tetragonal Rb₂PdBr₄ (rubidium palladium bromide) [I4/mmm, no. 139] | PBEsol | theoretical smallest direct gap 1.430 eV